DFT results

hydroxylated m-HfO2(-111) slab with 2.3 singly coordinated and 2.3 bridge-bonded OH groups per nm² of surface, surface Hf atom (bonded to 6 O, and to O of the adsorbate; 1.6 Å below the adsorbate-free surface's top heavy atom; one of 2 alike) beside the adsorbed product of the step O-MoO2Cl* + H2O → O-MoO2(OH)* + HCl (earlier: MoO2Cl2 binds at O-H and loses Cl as HCl), at a coverage of 0.76/nm² / r2SCAN ΔSCF on r2SCAN+rVV10 geometries (remark: its lab check passed, but had no case like this; its calibration, in a metal, may not carry over; the product may have lower forms; less sure for a transition metal in a compound) / Hf 4f7/2 core-level binding energy (CLBE, from the surface's pre-adsorption vacuum level, aligned to one measured peak): 21.47 eV